bismuth tungstate (space group #41), (131) facet / r2SCAN (remark: may be polar) / surface energy γ: 1.08 J/m2